r²SCAN+rVV10 gives the band of the C-C stretch of CH3 bonded to C (mixed with the rock of CH3 bonded to C; 2 modes per cell) at the reacting site after the step O-H* + Mo(NtBu)2(NMe2)2 → O-Mo(NtBu)2(NMe2)* + HNMe2 on hydroxylated α-cristobalite SiO2(101) (single silanols, 4.9 OH/nm²) (lateral cell size 1.6 nm²) (remark: such values missed their lab check in r2SCAN+rVV10; the product may have lower forms) a mean harmonic wavenumber weighted by IR intensity of 813 cm^-1 and a harmonic wavenumber with deuterium substituted for hydrogen of 704 cm^-1. DFT (r2SCAN) predicts that an O–F defect pair (O_i–F_i) in 4H-SiC (4H polytype, charge +1, Cs symmetry, local vibrational mode: the only one, mainly a stretch of C-O) has a harmonic vibrational frequency of 1172 cm^-1, a harmonic wavenumber after ¹⁶O → ¹⁸O isotopic substitution of the defect's oxygen of 1144 cm^-1 and a harmonic wavenumber for ¹²C → ¹³C isotopic substitution at a site 1.39 Å from the O atom of the defect of 1149 cm^-1.